Q: What does rev-vdW-DF2 give for the reaction Ru(chd)(CO)3* → Ru(cyclo[CH2CHCHCHCHCH])(CO)3* + H* on Al-terminated RuAl(100) (chd: 1,3-cyclohexadiene) (remark: this method missed its lab check; an adsorbed state has a lower form, perhaps behind a barrier; the barrier may be too low, as DFT didn't follow the whole path)?
A: The activation energy (E_a) relative to the adsorbed reactant state is 0.70 eV.

Q: What does HSE give for N_{Al} in wurtzite AlN (charge -2, spin 1, about Cs symmetry, nucleus: Al with 4 N at 1.86 to 1.92 Å, 2.89 Å from the atom with the most spin) (remark: the isotropic part lacks core polarization)?
A: The aluminum-27 A-tensor principal value closest to zero is 29.6 MHz, the aluminum-27 A-tensor principal value ranked second by magnitude is 29.8 MHz and the ²⁷Al principal hyperfine constant A_ii (largest in magnitude) is 40.4 MHz.

Q: What does PBEsol (partly with r2SCAN force constants) + T-matrix and Boltzmann transport give for Be_{Si} in 3C-SiC (F-43m) (charge state -2, free-carrier scattering neglected, defect concentration 1 × 10²⁰ cm⁻³, T = 300 K, RTA) (remark: the same calculation in r2SCAN missed its lab check on dopants that give free carriers; the defect's scattering is probably a little low; the change in the bonds probably reaches beyond the atoms calculated)?
A: The phonon frequency at 50% thermal conductivity accumulation is 4.5 THz and the cutoff phonon mean free path for 50% accumulation of κ_lat is 760 nm.

Q: What does r²SCAN give for an isolated Mg atom dissolved in sp²-bonded a-BN (defect charge +2, energetically preferred site of each cell, arithmetic mean over cells) (remark: this method missed its lab check; the glass is a bond-switching model)?
A: The shortest interatomic distance from Mg is 2.02 angstrom.

Task: estimate the transition-state theory on r2SCAN-D4//PBE0-D3(BJ) result for the gas-phase reaction AsH2(OH) → AsH + H2O (remark: not checked against measurements; the products need a change of spin).
Answer: log10 of the high-pressure-limit rate constant in s⁻¹ at 200 °C -9.4, log10 of the high-pressure-limit rate constant in s⁻¹ at 300 °C -5.4 and log10 of the high-pressure-limit rate constant in s⁻¹ at 400 °C -2.6

Q: What does r²SCAN give for Hf replacing In, plus added H, near the interface of an amorphous HfO2 layer on amorphous In2O3 (3.0 Å into the a-In2O3 from interface 1) (remark: one site in one model; includes a wider rearrangement of the stack; not checked against measurements)?
A: The H binding energy at fixed charge state q = +3 (free-atom reference, positive = bound) is 3.91 eV and the hydrogen binding energy (positive when bound, relative to the free atom) for E_F at the top of the valence band of amorphous In2O3 is 4.78 eV.

Task: estimate the transition-state theory on r2SCAN+rVV10 result for the reaction O-H* + Hf(NEtMe)4 → O-Hf(NEtMe)3* + HNEtMe (Hf(NEtMe)4 = tetrakis(ethylmethylamido)hafnium) at a full inhibitor layer of acetylacetone (enol) (bound by Hacac + OH* → C5H7O2* + H2O; 3.3 per nm²), less one molecule per cell, on a-HfO2 (6.7 OH/nm²) (1.19 nm² supercell, gas pressure 10 Pa) (remark: not checked against measurements; one patch of a glass that a learned potential made; with estimated vibrations).
Answer: log10(k_rev/s⁻¹) at 250 °C 12.6 and log10 γ (γ = reaction probability per collision) at 250 °C -20.1

Task: estimate the r²SCAN result for a Ga atom (bonded to 4 O; 2.66 Å from the defect) at an O vacancy holding two H (charge 0; as two H on metals; the missing O was bonded to 1 In, 1 Ga and 1 Zn; nearest metals Zn at 2.1 Å, In at 2.1 Å, Zn at 2.7 Å, Ga at 3.0 Å and Ga at 3.1 Å) in melt-quenched amorphous InGaZnO4 (quench rate 3 K/ps) (remark: not checked against measurements; a learned potential made the glass; with the core hole its sign may differ).
Answer: initial-state ΔBE(Ga 1s) vs. the Ga mean in the defect-free film -0.16 eV and defect-induced initial-state shift in the Ga 1s binding energy of the same atom -0.13 eV

Task: estimate the r²SCAN result for NiSi (Pnma) (structure type MnP, lattice parameters b < a < c, loaded normal to (100) under uniaxial strain conditions, zero lateral strain) (remark: not well converged with the k-mesh, so an early peak may not be real).
Answer: Cauchy stress at 1.2% tensile strain 3.58 GPa, Cauchy stress at 3% tensile strain 8.20 GPa, Cauchy stress at 6% tensile strain 14.4 GPa, Cauchy stress at 9% tensile strain 19.9 GPa, Cauchy stress at 12% tensile strain 23.9 GPa and Cauchy stress at 15% tensile strain 26.5 GPa

Q: What does HSE06 (partly with r2SCAN force constants) + T-matrix and Boltzmann transport give for O_{Ge} in diamond-cubic Ge (Fd-3m) (1×10²⁰ defects per cm³, -1 charge state, spin 1/2, O relaxed to an interstitial-like position next to its vacated site, excluding scattering by free carriers) (remark: the same calculation in r2SCAN missed its lab check on dopants that give free carriers; leaves out scattering by the defect's spin or reorientation; from a small supercell, whose images affect the defect strongly; rough, as an atom is too loosely held to be harmonic)?
A: The lattice thermal conductivity κ_L at 300 K in the mass-only approximation for defect scattering is 57.7 W/m·K and the phonon thermal conductivity at 300 K with defect-induced force-constant changes but no mass difference is 24.3 W/m·K.

Task: estimate the r2SCAN-D4//ωB97X-D3(BJ) result for the gas-phase dissociative ionization e⁻ + MoO(NMe2)2 → MoO(NMe2)⁺ + NMe2 + 2 e⁻ (remark: not checked against measurements).
Answer: thermochemical threshold E_th(0 K) 10.30 eV

Q: What does transition-state theory on r2SCAN+rVV10 give for the reaction [C5H7O2]* + HfI4 → I* + [C5H7O2]HfI3* at a full inhibitor layer of acetylacetone (enol) (bound by Hacac → C5H7O2* + ½ H2; 2.7 per nm²) on W (110), bare (1.48 nm² supercell, gas pressure 10 Pa) (remark: not checked against measurements; the product can fall back, so it assumes a further step that takes 1 s; with estimated vibrations)?
A: The log10(r_net / s⁻¹) per site at 150 °C, competing reactions neglected is -13.9, the log10(r_net / s⁻¹) per site at 250 °C, competing reactions neglected is -12.7 and the log10(r_net / s⁻¹) per site at 350 °C, competing reactions neglected is -12.9.

Q: What does PBEsol on HSE06 geometries give for N_{i} in bixbyite In2O3 (Ia-3) (charge +1, spin 1, about C1 symmetry, nucleus: O with 4 In at 2.17 to 2.23 Å, 2.72 Å from the atom with the most spin) (remark: the sign means little, as η is near 1)?
A: The quadrupolar coupling constant χ of oxygen-17 is -1.33 MHz.

Q: What does ωB97M(2)//PBE0-D3(BJ) give for gaseous [Mo(OMe)4]2 (remark: a ground state's spin is unsure)?
A: The energy of the quintet relative to the singlet is 4.9 kJ/mol.

Q: What does RPBE on r2SCAN+rVV10 geometries give for one Bi atom on free-standing monolayer 1T-PtSe2 with one Pt vacancy (remark: the same calculation in r2SCAN+rVV10 missed its lab check; a much deeper state that heals the lattice may be missing)?
A: The E_b at the lowest-energy site, relative to the free atom (positive = bound) is 2.33 eV and the ΔE_min (ref. adatom on pristine sheet) is -2.12 eV.

Task: estimate the r2SCAN+rVV10 result for the reaction O-Zr(C5H5)(NMe2)2* + H2O + H2O → O-Zr(C5H5)(NMe2)(OH)* + HNMe2 + H2O (co-reactant's ligand exchange; following O-H* + ZrCp(NMe2)3 → O-Zr(C5H5)(NMe2)2* + HNMe2; the grafted Zr is bonded to one O of the surface) on α-cristobalite SiO2(101) with 4.9 single Si-OH groups per nm² (in-plane supercell area 1.63 nm²) (remark: not checked against measurements).
Answer: pre-reaction co-adsorption energy of both molecules, negative for binding -1.43 eV, reaction energy after desorption of the gaseous product, relative to the separated reactants -0.46 eV, E_rxn at the most stable site found (separated products vs. separated reactants) -0.55 eV, energy of reaction from isolated reactants to adsorbed products, before any product desorbs -1.54 eV and total E_des of the two product gases 1.08 eV

Q: What does RPBE//rev-vdW-DF2 give for the ALD surface step H2* + Cl* → HCl* + H* on Ru(0001) with 6.9 nm⁻² of preadsorbed Cl (slab cell with a surface area of 1.02 nm²) (remark: it binds differently on the clean surface; the clean surface's value is doubtful)?
A: The ΔE_a,app (covered − clean), with gas-phase reference states is 1.56 eV.

Q: What does DD-PBE0 on HSE06 geometries give for Ga on Si's site next to a vacancy of Si in diamond cubic Si (Fd-3m) (charge 0, spin 1/2, about Cs symmetry, nucleus: Si with 4 Si at 2.36 Å, 5.91 Å from the atom with the most spin, mean of 2 alike)?
A: The ∫(ρ↑ − ρ↓) dV over the atom's Voronoi cell is 0.016 electrons.

Task: estimate the r2SCAN+rVV10 result for a surface Rh atom (bonded to 9 Rh, and to I of the adsorbate; level with the adsorbate-free surface's top heavy atom; one of 6 alike) beside reacted SiH2I2 (split into SiH (on Rh), H (on Rh) and 2 × I (on Rh)) on bare (111)-oriented rhodium surface (surface coverage 1.01 nm⁻²) (remark: other products may be lower).
Answer: min. Rh-Rh bond distance 2.62 angstrom, max. Rh-Rh bond distance 2.77 angstrom and Rh(surface)-I(adsorbate) bond distance 2.66 angstrom

Q: What does ωB97M-V/C-PCM//B3LYP-D4 give for the aqueous cleavage of the Ta-N bond of TaO(OH)2-NHTaO(OH)2 (a cluster model of the oxidised surface of a nitride of Ta) by HF (3 further explicit waters, etchant at 1 mol/L, a path on which the metal first binds the new group) (remark: this method missed its lab check; B3LYP-D4 and ωB97M-V disagree, so the saddle may be misplaced; a lower path may exist; the metal has fewer neighbors than in many solids, so may react far more easily than its film; the metal may hold too few waters; ωB97M-V's barriers on metals are below measured ones; forms with a further bridge, which can be much lower, were left out)?
A: The maximum Gibbs energy rise from the reactants or any minimum to a later transition state at 25 °C is 172.5 kJ/mol and the decadic logarithm of the Eyring–Polanyi rate per bond in s⁻¹ at 25 °C with etchant at 1 mol dm⁻³ is -17.4.

Q: What does transition-state theory on optB88-vdW//r2SCAN+rVV10 give for the reaction O-H* + Ru(EtCp)2 → O-Ru(EtCp)* + EtCpH (Ru(EtCp)2 = bis(ethylcyclopentadienyl)ruthenium) at a full inhibitor layer of butanal (bound by butanal + H* → C4H9O*; 3.0 per nm²), less one molecule per cell, on hydroxylated monoclinic ZrO2(-111), with 4.5 bridging OH per nm² (1.33 nm² cell, gas at 10 Pa) (remark: not checked against measurements; an unconfirmed saddle; the separated products may be too high; with estimated vibrations)?
A: The log10(r_net / s⁻¹) per site at 150 °C, competing reactions neglected is -14.3, the log10(r_net / s⁻¹) per site at 250 °C, competing reactions neglected is -11.2 and the log10(r_net / s⁻¹) per site at 350 °C, competing reactions neglected is -9.7.

Task: estimate the harmonic transition-state theory on rev-vdW-DF2 result for dissociation of adsorbed Al(CH3)2ClI into Al(CH3)2I* and Cl* on Al-terminated θ-CuAl2(001) (remark: this method missed its lab check on barriers; a lower path, on which other bonds change too, may exist).
Answer: lg(k_fwd/s⁻¹) at 200 °C 6.0, lg(k_fwd/s⁻¹) at 300 °C 7.1, lg(k_fwd/s⁻¹) at 400 °C 7.9 and log10 of the site-normalized backward rate constant in s⁻¹ at unit coverages, 300 °C 6.4

Task: estimate the r2SCAN-D4//PBE0-D3(BJ) result for the gas-phase reaction SiMe3(NHMe) → SiHMe3 + HN=CH2 (remark: not checked against measurements).
Answer: enthalpy of reaction at 298 K 167.7 kJ/mol

Q: What does rev-vdW-DF2 give for CH2CHCCH2 adsorbed on Mo(110)?
A: The d(C_ads–Mo_surf), shortest is 2.13 angstrom, the d(H_ads–Mo_surf), shortest is 2.05 angstrom, the max. C-H bond length (adsorbate) is 1.16 angstrom and the longest intra-adsorbate C-C bond length is 1.48 angstrom.

Task: estimate the r²SCAN result for an In atom (neighbours O at 2.10, 2.11, 2.20 and 2.22 Å; H at 1.80 Å; nearest metal In at 3.28 Å; 1.8 Å from the defect) at an O vacancy holding one H (charge +1; as H on metal; the missing O was bonded to 3 In and 1 Zn; nearest metals In at 1.9 Å, In at 2.5 Å, Zn at 2.6 Å, In at 2.7 Å and In at 3.3 Å) in amorphous phase of In-Ga-Zn-O with 2:1:1 cation stoichiometry (remark: such values missed their lab check, which had only other elements; a learned potential made the glass; includes a lasting rearrangement of the glass).
Answer: ¹¹⁵In quadrupolar coupling constant C_Q -240 MHz and EFG tensor asymmetry 0.32

Q: What does B3LYP-D4/C-PCM give for TS1 of Si(OH)2F-OSi(OH)3 + H2O (Si–O scission, H3PO4-assisted, aqueous, SiO2 cluster model) (3 further explicit waters, etchant at 1 mol/L, associative path; at this point: Si-O forms)?
A: The Si–O(leaving group) distance is 1.624 angstrom, the imaginary frequency (absolute value) is 160 cm⁻¹, the interatomic distance r(Si-O) for the developing bond is 2.316 angstrom and the forming bond–leaving group bond angle is 81 °.

Task: estimate the r²SCAN result for Ta (Im-3m) (under (110)[001] shear, all other stress components relaxed) (remark: past the first instability in r2SCAN).
Answer: minimum Ta–Ta distance at maximum stress among atoms that are neighbors in the unstrained crystal 2.66 angstrom and length of the longest original Ta–Ta bond at the stress maximum 3.60 angstrom

Q: What does r2SCAN+rVV10 give for the reaction Si-CH3 + HBr → Si-Br + CH4 of one molecule with one Si-CH3 bond in hydrogenated amorphous silicon carbon nitride (SiCN:H) with 39 at.% H (model composition Si36N22C28H54) (TS at a single typical site (before reaction: bond length 1.86 Å, Si under attack with 2 N and 2 C neighbors, departing C with 3 H and 1 Si at 110°, 111° and 112° to the bond)) (remark: the glass is a bond-switching model)?
A: The Bader effective charge of the Si being attacked is 2.79 e, the Bader charge of the leaving carbon is -0.11 e, the Bader charge q of the Br from the incoming molecule is -0.74 e and the Bader effective charge of the H atom that undergoes transfer is -0.06 e.

Q: What does HSE give for Ge on N's site in wurtzite GaN (P63mc) (charge +2, spin 3/2, about C3v symmetry, nucleus: Ge with 4 Ga at 2.39 to 2.41 Å, part of the defect and with the most spin)?
A: The ⁷³Ge quadrupolar coupling constant is 1.27 MHz, the asymmetry parameter of the electric-field-gradient (EFG) tensor is 0.00, the ∫(ρ↑ − ρ↓) dV over the atom's Voronoi cell is 1.291 electrons, the site-projected net spin of s character (PAW sphere) is 0.013 electrons, the p-orbital spin population in the atom's PAW sphere is 0.857 electrons and the atomic d spin population ρ_d (PAW sphere) is 0.004 electrons.

Q: What does rev-vdW-DF2 give for SiClF3* → SiClF2* + F* on the Si-terminated Mo3Si(110) surface (remark: not checked against measurements)?
A: The ΔE of reaction with adsorbates at infinite separation is -0.75 eV.

Task: estimate the r2SCAN-D4//PBE0-D3(BJ) result for the gas-phase reaction Ta(NtBu)(NMe2)3 + HF → Ta(NtBu)F(NMe2)2 + HNMe2 (remark: not checked against measurements; the reactants first form a complex; the barrier from the reactants' complex may be much higher).
Answer: ΔH‡ (298 K), one step, relative to separated reactants -41.6 kJ/mol

Q: What does r²SCAN give for the fcc Cu(111) / Y-terminated C15 Al2Y(111) junction (lower crystal first, 19:4 ratio of surface cells, max. strain 0.4%, 23° between close-packed directions of adjacent crystals) (remark: an idealized interface)?
A: The net charge per unit area of the bottom Cu from Bader analysis is -8.6 e/nm² and the Bader net charge per unit area, upper Al2Y is 8.6 e/nm².